Q: What does HSE06 on r²SCAN geometries give for an O atom (neighbours Ga at 1.83 Å (which has 4 O), Zn at 1.88 Å (4 O), Zn at 1.92 Å (3 O); 2.6 Å from the defect) at interstitial H (charge 0; as H on metal; nearest metals Zn at 1.7 Å, Zn at 1.8 Å, Ga at 3.1 Å, Zn at 3.4 Å and Ga at 3.6 Å) in low-density a-InGaZnO₄ (ρ = 5.53 g/cm³) (remark: a learned potential made the glass; the structure isn't a minimum in HSE06; this form is never the stable one in HSE06)?
A: The local s spin magnetization inside the PAW sphere is 0.003 electrons and the l = 1 projected spin population in the atom's PAW augmentation sphere is 0.074 electrons.

Q: What does optB88-vdW//r²SCAN+rVV10 give for the reaction O-H* + Ru(acac)2(CO)2 → O-Ru(acac)(CO)2* + Hacac (Ru(acac)2(CO)2 = bis(acetylacetonato)dicarbonylruthenium) at a full inhibitor layer of (dimethylamino)trimethylsilane (bound by SiMe3(NMe2) + H* → SiC3H9* + C2H7N; 2.8 per nm²), less one molecule per cell, on amorphous SiO₂ with 4.1 OH/nm² (surface cell area 1.45 nm²) (remark: not checked against measurements; one patch of a glass that a learned potential made; the slab has a lower form; the top may be a constrained point on the way into the layer)?
A: The transition-state energy referenced to the reactants at infinite separation is 0.51 eV and the shift of the transition-state energy by the inhibitor, inhibited less uninhibited surface, each at its best site is 1.03 eV.